cubic HfN<sub>6</sub>Ta<sub>3</sub> [Ia-3] was studied in r²SCAN, where its mean atomic volume equals 11.8 Å^3/atom.